We ran LAK on r2SCAN geometries on an O vacancy (charge +1; the missing O was bonded to 1 Ga and 2 Zn; nearest metals Zn at 1.8 Å, Zn at 2.6 Å, Ga at 3.5 Å, Zn at 3.6 Å and Zn at 3.6 Å) in a-InGaZnO4 (remark: not checked against measurements; a learned potential made the glass; it may ionize in a larger cell; this form is never the stable one in HSE06) and found that its standard deviation of the full EPR spectrum due to In, Ga and H hyperfine splittings is 6.2 mT, its standard deviation σ of the entire In, Ga and H hyperfine pattern in ESR after removing the nucleus with the largest contribution is 5.1 mT and its participation ratio (PR) of the spin density as a fraction of a roughly 170-atom cell is 0.031.

When an In atom (bonded to 6 O; to 5 O without the defect; 2.56 Å from the defect) at interstitial H (charge -1; as a hydroxyl; nearest metals Zn at 2.4 Å, Zn at 2.5 Å, In at 2.6 Å, In at 2.6 Å and In at 3.1 Å) in amorphous oxide with a metal composition of In:Ga:Zn = 5:1:6 is calculated with DFT (r2SCAN) (remark: not checked against measurements; a learned potential made the glass; it may ionize in a larger cell; metals trap two of the electrons, and in HSE06 such forms are almost never as stable as charge +1; includes a lasting rearrangement of the glass; without the cell's charged background, about 0.2 eV higher per unit of positive charge; with the core hole its sign may differ), the initial-state indium 1s core-electron binding energy minus its mean value in the film without defects is 0.29 eV and the initial-state In 1s core-level binding energy shift relative to the same atom in the defect-free structure is 0.18 eV.

When the reaction O-H* + Hf(NMe2)4 → O-Hf(NMe2)3* + HNMe2 (Hf(NMe2)4 = tetrakis(dimethylamido)hafnium) at a full inhibitor layer of bis(dimethylamino)dimethylsilane (bound by SiMe2(NMe2)2 + H* → SiC4H12N* + C2H7N; 2.1 per nm²) on amorphous SiO2 with 4.1 OH/nm² (1.45 nm² cell) is calculated with ωB97M-V//r2SCAN+rVV10 (remark: not checked against measurements; one patch of a glass that a learned potential made; the slab has a lower form), the ETS − E(separated reactants) is -0.39 eV, the activation barrier relative to the adsorbed state is 0.45 eV, the energy of the adsorbed products relative to the separated reactants is -1.63 eV and the overall energy change of reaction from isolated reactants to isolated products is -0.98 eV.

We ran r2SCAN on r2SCAN+rVV10 geometries on a vacancy on the O sublattice at the 180° ferroelectric domain wall on (010) in polar orthorhombic (Pca2₁) HfO2 (with the tetragonal pattern reversed and the polar layers in register, which is locally Pbca, at +1% biaxial strain across the polar axis, charge +2, defect at (0.25, 0.25, 0.25) of the non-polar parent's cell, 4-fold O site, one defect per 53 Å² of wall, wall moving with oxygen crossing the cation plane) (remark: not checked against measurements) and found that its Eb of the pristine domain wall (same wall area) is 0.898 eV.

We ran DFT (PBEsol) on the step along [010] on the (100) surface of Mo (Im-3m) (unreconstructed, one layer high, from the vicinal (701) surface with terraces 10.9 Å wide, mean over the Mo atoms with 13 neighbours within 3.25 Å) and found that its displacement Δz from the ideal bulk site along the outward normal of the vicinal surface is 0.04 Å, its mean bond strain with respect to the bulk crystal is -0.7 % and its εd − EF (occupied states only) is -2.82 eV.

When a Se-vacancy complex (Se_Si–V_Si) in c-silicon (net spin 2 μB at charge 0 and 1 μB at charge -1) is calculated with HISS + one-dimensional multiphonon theory with HSE06 coupling (remark: the spin is unsure; such values missed their lab check badly, and real capture can be far faster), the electron trapping cross-section at 300 K, direct multiphonon mechanism, trap charge 0 before capture is 6.7e-16 cm².

We ran rev-vdW-DF2 on the reaction Ru(PhEt)(chd)* → Ru(cyclo[CH2CHCHCHCHCH])(PhEt)* + H* on Ru(0001) precovered with 1.3 PhEt per nm² (1.59 nm² cell, PhEt: ethylbenzene, chd: 1,3-cyclohexadiene) (remark: this method missed its lab check on clean surfaces' barriers) and found that its ETS − EIS, with the adsorbed reactant as initial state is 0.72 eV and its change in transition-state energy from the clean surface, with both energies relative to the gas is 0.23 eV.

We ran r2SCAN+rVV10 on the reaction N-H* + Ti(NMe2)4 → N-Ti(NMe2)3* + HNMe2 (Ti(NMe2)4 = tetrakis(dimethylamido)titanium) on amorphous Si3N4 with 4.3×10¹⁴ cm⁻² NH2 and 4.3×10¹⁴ cm⁻² NH (1.16 nm² cell) (remark: not checked against measurements; its edge-sharing tetrahedra may be unusually reactive; one patch of a glass that a learned potential made; the slab has a lower form) and found that its energy of the adsorbed products relative to the separated reactants is -0.86 eV, its overall energy change of reaction from isolated reactants to isolated products is -0.63 eV and its product desorption energy is 0.23 eV.

When the dissociation of adsorbed MoO(OH)Br2 into adsorbed MoOBr2 and OH on the Si-terminated Mo3Si(110) surface is calculated with rev-vdW-DF2 (remark: this method puts whole depositions too far uphill), the energy change of the surface reaction, each species adsorbed on its own is -0.03 eV.

When the Σ59 (553)[1-10] symmetric tilt grain boundary in fcc Ir is calculated with r2SCAN + Landauer transport (remark: this method missed its lab check), the RA product is 0.557 fΩ m², the average reflection probability R is 51.8 % and the Landauer conductance per unit area is 0.9300 ×10¹⁵ S/m².

When the gas-phase dissociative ionization e⁻ + Hdmae → (CH3)2NCH2CH2⁺ (rearranged) + OH + 2 e⁻ (parent molecule: 2-dimethylaminoethanol) is calculated with CCSD(T)//ωB97X-D3(BJ), the reaction threshold energy from thermochemistry at 0 K is 8.75 eV.

When the reaction Al* + 3 F* + HI(g) → Al vacancy + AlF2I(g) + HF(g) at a top Al atom (originally bonded to 5 F) on a-AlF3 (1.39 nm² cell) is calculated with r2SCAN+rVV10 (remark: this method missed its lab check on which materials etch; one site of one small amorphous model), the overall reaction energy, normalised to the number of atoms removed is 4.71 eV.

When W on the Hf site (W_Hf) in HfZrO4 (HZO) (Pc, no. 7) (net spin 1 μB at charge -5 and 0 μB at charge -6) is calculated with DD-r2SCAN (remark: one charge is never the lowest (negative U); the same atoms are lower as another defect; an unsure charge correction), the ΔQ (-5/-6) is 5.67 amu^½ Å and the peak atomic displacement for the -5/-6 charge-state pair is 0.38 Å.

We ran rev-vdW-DF2 on the reaction SiN(CH3)2* + H* → HN(CH3)2* + Si* on Si/Ti-terminated C54-TiSi2(131) (axes a < b < c) (remark: not checked against measurements) and found that its energy change of the surface reaction, each species adsorbed on its own is -0.16 eV.

We ran PBEsol ΔSCF on HSE06 geometries on an O atom (bonded to 1 C at 1.20 Å; bonded to the added C; 1.8 Å into the amorphous SiO2 from the interface) at interstitial C (charge 0; 0.8 Å into the amorphous SiO2 from the interface) in a stack of SiO2 on (11-20)-oriented SiC (4H polytype) (remark: atoms' shifts narrowly missed their lab check; one small model of the interface; atoms move off their sites) and found that its EB − ⟨EB⟩ for O 1s (average taken inside the amorphous SiO2 without the defect) is -1.69 eV, its initial-state part of ΔEB(O 1s) w.r.t. the mean EB of interior sites in amorphous SiO2 with the defect absent is -0.31 eV and its O 1s binding energy shift arising from final-state effects, relative to the average line inside the amorphous SiO2 in the absence of the defect is -1.38 eV.

When Al (aluminum) (Fm-3m, no. 225) (r2SCAN structure) is calculated with LAK + Boltzmann transport with a constant relaxation time (remark: the same calculation in r2SCAN missed its lab check on Hall coefficients for a constant mean free path), the 295 K ordinary Hall coeff. (low field, − for electrons, + for holes) is 0.051 ×10⁻¹⁰ m³/C.

We ran transition-state theory on PBE0-D3(BJ) on the gas-phase reaction SiF3(OEt) → SiHF3 + MeCHO (remark: not checked against measurements) and found that its log10 of the high-pressure-limit unimolecular rate constant k∞ in s⁻¹ at 200 °C is -19.9, its log10 of the high-pressure-limit unimolecular rate constant k∞ in s⁻¹ at 300 °C is -14.1 and its log10 of the high-pressure-limit unimolecular rate constant k∞ in s⁻¹ at 400 °C is -9.9.

When a regular Al-Sn bond near the interface of amorphous Al2O3 on SnO(001) (0.7 Å into the SnO from interface 1, total charge 0, reaction: Al-Sn + H2O → Al-OH + H-Sn) is calculated with RPBE (remark: one path at one site in one model; an end point may not be fully relaxed; not checked against measurements), the ΔETS vs. neutral site + H2O(g) is 2.86 eV and the energy of the reaction-path end point relative to the neutral site and H2O at infinite separation is 1.22 eV.

We ran r2SCAN+rVV10 on t-Hf0.5Zr0.5O2 (space group P42/nmc) co-doped with 3.12% La and 3.12% Ga on cation sites plus 1.56% compensating V_O per O site (stress-free, one quasi-random Hf15Zr15LaGaO63 cell) (remark: not checked against measurements) and found that its shortest axis of the pseudocubic unit cell is 5.079 Å, its intermediate pseudo-cubic cell parameter is 5.090 Å and its long-axis lattice parameter of the pseudocubic cell is 5.187 Å.

We ran LAK on r2SCAN geometries on an In atom (bonded to 5 O; 3.59 Å from the defect) at an O vacancy (charge +2; the missing O was bonded to 4 In; nearest metals In at 1.8 Å, In at 2.3 Å, In at 2.7 Å, In at 2.7 Å and In at 3.4 Å) in a-InZnO (In:Zn = 1:1) (remark: such values missed their lab check, which had only other elements; a learned potential made the glass; the structure isn't a minimum in HSE06; includes a lasting rearrangement of the glass) and found that its ¹¹⁵In nuclear quadrupole coupling constant (C_Q) is 187 MHz.

When F migration by the interstitial mechanism in RhAl (Pm-3m) (under 1 bar each of HF and H2, as if the solution stayed dilute and no compound formed) is calculated with RPBE + harmonic transition-state theory on rescaled r2SCAN geometries and vibrations (remark: not checked against measurements), the log₁₀[Φ/(atoms m⁻¹ s⁻¹)] at 100 °C is -39.8, the log₁₀[Φ/(atoms m⁻¹ s⁻¹)] at 400 °C is -14.1 and the log₁₀[Φ/(atoms m⁻¹ s⁻¹)] at 800 °C is -2.1.

When an In atom (bonded to 6 O; 3.13 Å from the defect) at interstitial H (charge +1; as a hydroxyl; nearest metals Ga at 2.4 Å, Zn at 2.6 Å, In at 2.6 Å, Ga at 2.7 Å and Zn at 2.9 Å) in amorphous In-Ga-Zn oxide (In:Ga:Zn = 1:3:2) is calculated with LAK on r2SCAN geometries (remark: such values missed their lab check, which had only other elements; a learned potential made the glass), the ¹¹⁵In nuclear quadrupole coupling constant (C_Q) is -134 MHz.

When the reaction Mg(C5H5)2(g) → MgC5H5* + C5H5* (dissociative adsorption; MgC5H5 goes to the Ga atom and C5H5 to the P atom) at two top atoms that surface each other across a trough (bare Ga and bare P) on clean GaP(110) (1.25 nm² cell) is calculated with RPBE//r2SCAN+rVV10 (remark: not checked against measurements), the pre-reaction adsorption energy, negative when bound is 0.28 eV and the reaction energy ΔE, separated reactants → product is 1.60 eV.

When B on Mg's site in MgO (Fm-3m) (charge -1, atom: B with 1 O at 1.36 Å, part of the defect) is calculated with PBEsol ΔSCF on r2SCAN geometries (remark: such values missed their lab check, which had only other elements), the B 1s core-level shift with respect to B_Mg in the +1 charge state is -3.58 eV.